Computed values

Ge2 Sc5(111) surface in C2/c, monoclinic / r²SCAN (remark: on (111), next to Sc) / r2SCAN NH₃* dissociation barrier 0.73 eV / r2SCAN dissociative adsorption energy of NH₃ (adjacent fragments) -2.57 eV / r2SCAN transition-state energy for NH₃ dissociation -0.439 eV
Mg1 Se1 Te1 Zn1 in R3m, rhombohedral, neutral Se vacancy (VSe) / r2SCAN+rVV10 / vacancy-induced change in total magnetic moment 0.00 μB